When caesium thorate [C2/m, No. 12] is calculated with r2SCAN+rVV10, the atomic volume is 22.0 Å3/atom. When NaRh2H7 [R-3, No. 148] is calculated with the learned potential PET-MAD, at its own relaxed structure and not DFT's, the volume of the structure optimised with an ML potential alone is 8.64 Å3/atom, the E_form (relaxed and evaluated with an ML potential) is 0.010 eV per atom and the MLIP E_hull (MLIP-relaxed structure) is 169 meV/atom. When Cs2NaYBi2 [Ibam, No. 72] is calculated with HSE06, the calculated direct band gap is 1.65 eV. When Ba2Ni5O10Br2 [P-1, No. 2] is calculated with r2SCAN+rVV10, the mass density is 4.59 g/cm^3, the energy relative to competing phases is 41 meV/atom and the cohesive energy is 4.67 eV per atom. We ran HSE06 on LuBiO2Te [Cmcm] and found that its calculated direct band gap is 1.84 eV. We ran r2SCAN on the (110) facet of YHg [Pm-3m, No. 221] and found that its surface energy per unit area is 1.02 J/m2. When Mg3MnNi2 [Fd-3m] is calculated with r2SCAN, the ΔH_f is -0.17 eV per atom. When NaCuNiF6 [P312, No. 149] is calculated with r2SCAN+U (remark: the magnetic order is undecided), the net magnetic moment μ is 0.44 μ_B/atom. When K4PbO4 [P-421c, No. 114] is calculated with r2SCAN, the ΔH_f is -1.38 eV per atom. We ran HSE06 on LiZnHB2O5 [P1, No. 1] and found that its ΔH_f is -2.08 eV per atom. When Rb2TiSb2S6 [R-3, No. 148] is calculated with r2SCAN, the electronic contribution to the dielectric constant from r2SCAN is 7.80. When AgI (P63mc) is measured, the band gap is 2.8 eV (wurtzite, 300 K). We ran r2SCAN on β-silver(I) iodide and found that its calculated electronic band gap is 1.86 eV. We ran r2SCAN+rVV10 on Cs2K4SbP [R-3m, No. 166] and found that its calculated electronic band gap is 1.74 eV. We ran r2SCAN+rVV10 on UPdSb [P63mc, No. 186] and found that its ΔH_f is -0.73 eV per atom. When A15 Ti3Ir [Pm-3n, No. 223] is calculated with PBE, the ΔH_f is -0.57 eV per atom. In the lab, PdHg (potarite, P4/mmm) shows a density of 15.09 g/cm³ (calculated from cell, X-ray). We ran r2SCAN on PdHg [Pm-3m, No. 221] and found that its mass density is 14.54 g/cm^3, its energy relative to competing phases is 16 meV/atom, its cohesive energy is 2.49 eV per atom and its DOS at the Fermi level is 0.36 per eV per atom.